* Ca3PSb in No. 25, -0.75% biaxial strain in the (010) plane: HSE06@PBE calculated VBM–CBM gap 0.9 eV